Computed values

Compound	Space group	System	Method	Remark	Result
Nb	Im-3m	interstitial S (S(i))	r2SCAN	not checked against measurements	formation energy relative to the most stable S site 0.00 eV
monolayer SnS2 on a polar monolayer of α-In2Se3-type Ga2Se3	-	1×1 on 1×1 cells, the polar layer strained to fit, the polar layer's dipole away from SnS2, which lies on its sixfold side	optB86b-vdW	not checked against measurements	VBM relative to the vacuum level above -5.928 eV; CBM energy referenced to the top-surface vacuum level -5.385 eV
bare Cu(111) surface	-	ordered monolayer of the carboxylic acid C13H10O2 (R-COOH → RCOO* + ½ H2, R = biphenyl-4-yl), 3.64 molecules per nm², 1 per cell	r2SCAN+rVV10 on rev-vdW-DF2 geometries	not checked against measurements	average reaction energy per adsorbate (uncoated surface and gas as reference, negative = favourable) -1.44 eV; bare-substrate work function 4.95 eV
β-Ga2O3	-	substitutional Li impurity at the Ga site (Li(Ga)), on the Ga site with 4 O neighbours at a mean 1.84 Å, net spin 3 μB at charge +1 and 2 μB at charge 0, in a metastable form at charge 0	DD-r2SCAN	the spin is unsure; such values missed their lab check	vertical optical emission energy, conduction band to defect, charge +1 before capture 2.29 eV; vertical photoionization energy for electron emission from charge state 0 4.97 eV